Calculated properties

Cd4SeS3 (P-43m) by r²SCAN → mean atomic volume 26.2 A^3/atom
ScO2 (C2/m) by HSE06 → mean atomic volume 10.5 A^3/atom
Co2FeGa (Fm-3m), (110) facet, slab: large by BEEF-vdW, on RPBE's structures → BEEF-vdW nitrogen adsorption energy E_ads -0.43 eV, BEEF-vdW oxygen adsorption energy E_ads -0.44 eV, E_ads(N) − E_ads(O) (BEEF-vdW) 0.01 eV
PtS (R-3m), (0001) facet by vdW-DF-cx → WF 5.42 eV